{"compound": "gas-phase reaction TiCl4 + Si(CH3)(OSiH3)3 → Ti(CH3)Cl3 + SiCl(OSiH3)3", "system": "second reactant: a molecular model of a methyl; surface modeled: a low-k organosilicate", "method": "r2SCAN-D4//ωB97X-D3(BJ)", "remark": "not checked against measurements", "enthalpy change of the reaction at 298 K [kJ/mol]": 71.7}
{"compound": "Co(CH3CH(CH3)NCHCNCH(CH3)CH3) on the Si-terminated CoSi2(111) surface", "method": "rev-vdW-DF2", "length of the longest C-N bond within the adsorbed species [angstrom]": 1.49, "internal Co-C bond length of the adsorbate [angstrom]": 2.03, "internal Co-N bond length of the adsorbate [angstrom]": 1.97}
{"compound": "monoclinic (P21/c) ZrO2 with Ti on 37.5% of the cation sites", "system": "stress-free, one quasi-random Zr20Ti12O64 cell", "method": "r2SCAN+rVV10", "effective coordination number of Ti": 5.8, "mean bond length at Ti sites [angstrom]": 1.990, "effective coordination number of Zr": 6.6, "mean bond length at Zr sites [angstrom]": 2.123, "effective coordination number of O": 3.2, "mean bond length at O sites [angstrom]": 2.071}
{"compound": "In2O3 in the amorphous phase", "system": "O atom (bonded to 3 In at 2.04 to 2.10 Å) (the highest in coupling of 3 such), defect-free, melt-quenched sample 1", "method": "r²SCAN", "remark": "such values missed their lab check; a learned potential made the glass", "¹⁷O quadrupolar coupling constant C_Q [MHz]": 4.96, "η (EFG)": 0.24}
{"compound": "an adlayer of atomic Cl on Si/Ti-terminated Ti5Si3(0001)", "system": "1.44 nm² cell", "method": "RPBE//rev-vdW-DF2", "remark": "not checked against measurements; the surface itself rearranges; its magnetic state may differ from rev-vdW-DF2's; the program warned about an electronic state", "ΔEf per adsorbate at 9.7 nm^-2 vs. Cl2(g), mean [eV]": -1.62}
{"compound": "N_O defect in a-In-Ga-Zn-O with a cation ratio of In:Ga:Zn = 2:2:1", "system": "O site, pre-defect bonds 1.85/1.86 Å to Ga and 2.25 Å to In, EF = EC, vs. ½N2 and ½O2", "method": "HSE06 (relaxed in HSE06)", "remark": "a learned potential made the glass; not checked against measurements, and a related check on crystals missed; one site in one model", "formation energy in charge state +1 [eV]": 5.82, "formation energy in charge state 0 [eV]": 4.64, "formation energy in charge state -1 [eV]": 4.03}
{"compound": "Ni2Si", "space_group": "Pnma", "system": "Ni vacancy", "method": "r²SCAN", "remark": "not checked against measurements", "saddle-point volume minus initial-state volume for a jump along c [Å^3]": 2.9, "Vineyard prefactor of the jump rate, c-axis hop [THz]": 3.3, "modulus of the saddle-point imaginary phonon frequency for c-axis migration [THz]": 4.1}
{"compound": "bare Cu(111)", "system": "reaction SiMe3(NMe2) → C5H14NSi* + H* (by C-H scission; SiMe3(NMe2) = (dimethylamino)trimethylsilane), 0.88 nm² cell, gas at 10 Pa", "method": "transition-state theory on r2SCAN+rVV10", "remark": "this method missed its lab check on sticking probabilities", "kB T² d ln k/dT for the reaction from the adsorbed state at 250 °C [eV]": 0.84, "log₁₀ of the Arrhenius prefactor for the surface reaction starting from the adsorbed state, in s⁻¹, at 250 °C": 13.2, "log10 of the surface reaction rate constant relative to the adsorbed state, k in s⁻¹, T = 250 °C": 5.1, "log10 of the backward rate constant (s⁻¹) at 250 °C": 8.7, "log10 of the reaction probability per surface collision at 250 °C": -4.6}
{"compound": "the reaction AlH2Cl* → AlH2* + Cl* on Al-terminated Al3Ti(110)", "method": "harmonic transition-state theory on rev-vdW-DF2", "remark": "this method missed its lab check on barriers", "lg(k_fwd/s⁻¹) at 200 °C": 9.7, "lg(k_fwd/s⁻¹) at 300 °C": 10.2, "lg(k_fwd/s⁻¹) at 400 °C": 10.6, "log10 of the site-normalized backward rate constant in s⁻¹ at unit coverages, 300 °C": 12.3, "log10 of the fraction of gas-phase collisions with the surface that lead to reaction at 300 °C": 0.0}
{"compound": "ZnGaInO4", "space_group": "P2/m", "system": "point defect O_{i}, ordered cations, ground-state configuration in each charge state", "method": "HSE06", "remark": "not checked against measurements", "formation energy change ΔE_form of the defect in charge state 0 for a -1.5% hydrostatic change in cell volume [meV]": 173, "formation energy change ΔE_form of the defect in charge state 0 for a +1.5% hydrostatic change in cell volume [meV]": -166, "ΔE_form (-2% biaxial strain, (001) plane, q = 0) [meV]": 65, "ΔE_form (+2% biaxial strain, (001) plane, q = 0) [meV]": -40, "ΔEf (q = 0) at -1% strain under uniaxial stress along [100] [meV]": 35, "ΔEf (q = 0) at +1% strain under uniaxial stress along [100] [meV]": -34}
{"compound": "rhombohedral LaAlO3", "space_group": "R-3c", "system": "vacancy of Al next to a vacancy of O, in its lowest form at each charge", "method": "DD-r2SCAN", "remark": "rough, as the host's stress is far from linear; not checked against measurements", "relaxation volume at charge -1, Fermi level at the top of the valence band [Å^3]": 3.6, "relaxation volume at charge -1, Fermi level at the bottom of the conduction band [Å^3]": 4.9, "change in formation energy per unit tensile biaxial strain in the (001) plane for charge state -1 with the Fermi level at the valence band maximum [meV/%]": -58, "minimum ∂E_form/∂ε over orientations, uniaxial tension along [100] with lateral relaxation, charge state -1, Fermi level at Ev [meV/%]": -43, "strain coefficient of the formation energy (tension positive) for uniaxial loading along [100] with free lateral relaxation, most positive over orientations, charge -1, Fermi level at EV [meV/%]": 6}
{"compound": "Si-O hydrolysis in SiF3-OSi(NH2)3 (SiON cluster model, aqueous, H3PO4-assisted)", "system": "with 3 extra explicit water molecules and 1 M etchant, via an associative route", "method": "ωB97M-V/C-PCM//B3LYP-D4", "remark": "this method missed its lab check; in ωB97M-V/SMD it lies below a neighboring minimum, so is no barrier from that side", "Gibbs free energy change at 25 °C from the isolated reactants to the third transition state (transfer of hydrogen) [kJ/mol]": -18.0, "fourth transition-state free energy with respect to infinitely separated reactants (hydrogen transfer, 25 °C) [kJ/mol]": 10.7}
{"compound": "Si–C bond scission in Si(OH)3–CH3 (low-k SiCOH cluster model) by HF together with H3O⁺ in water", "system": "reactants plus 3 explicit H2O, preformed etchant complex conc. 1 M, associative mechanism", "method": "ωB97M-V/SMD//B3LYP-D4", "remark": "this method missed its lab check", "reactant complex (RC) electronic energy relative to infinitely separated reactants [kJ/mol]": -45.3, "electronic energy of TS1 (Si–F bond formation and 3 H transfers) relative to the separated reactants [kJ/mol]": -4.9, "electronic energy of INT (adduct) relative to infinitely separated reactants [kJ/mol]": -55.2, "electronic energy of the second transition state (Si–C bond breaking with 2 hydrogen transfers) with respect to the isolated reactants [kJ/mol]": 89.8, "product complex (PC) electronic energy relative to infinitely separated reactants [kJ/mol]": -150.4}
{"compound": "a bilayer of α-In2Se3-type Ga2S3 (fourfold side down) on α-In2Se3-type Ga2S3 (fourfold side up) in AcBbA CbBaC stacking", "system": "sites lettered from the bottom, anions in capitals", "method": "optB86b-vdW", "remark": "not checked against measurements", "E_VBM − E_vac (top side) [eV]": -6.925, "conduction-band minimum (CBM) measured from the upper-surface vacuum level [eV]": -5.382}
{"compound": "the gas-phase abstraction Mo(N(CH3)2)4 + OH → Mo(CH3NCH2)(N(CH3)2)3 + H2O", "method": "transition-state theory with Eckart tunneling on ωB97M-V//ωB97X-D3(BJ)", "remark": "not checked against measurements; in ωB97M-V at 300 °C it's limited by collisions, so only an upper bound; spin-contaminated; part of the path wasn't followed, so the barrier may be higher; overstated, as the saddle lies below the reactants", "decadic logarithm of the reaction rate constant in cm³ per molecule per second at 100 °C in the high-pressure limit": -9.3, "decadic logarithm of the reaction rate constant in cm³ per molecule per second at 200 °C in the high-pressure limit": -9.2, "decadic logarithm of the reaction rate constant in cm³ per molecule per second at 300 °C in the high-pressure limit": -9.2, "decadic logarithm of the reaction rate constant in cm³ per molecule per second at 400 °C in the high-pressure limit": -9.1}
{"compound": "AlAs (aluminum arsenide)", "system": "substitutional bromine on the arsenic site", "method": "DD-RSH-CAM", "nearest-neighbor Br-Al distance (charge state +2) [angstrom]": 2.71, "displacement of Br from the lattice site in charge state +2 [angstrom]": 0.04, "nearest-neighbor Br-Al distance (charge state +1) [angstrom]": 2.63, "displacement of Br from the lattice site in charge state +1 [angstrom]": 0.10, "nearest-neighbor Br-Al distance (charge state 0) [angstrom]": 2.63, "displacement of Br from the lattice site in charge state 0 [angstrom]": 0.07}